Computed values

compound, case, theory, remark, unit-cell dimension a [Å], lattice constant c [Å]
wurtzite GaN with Be on 16.7% of the cation sites and Sn on 16.7% of the cation sites, "stress-free, one quasi-random Ga32Be8Sn8N48 cell", DFT-PBEsol, not checked against measurements, 3.179, 5.165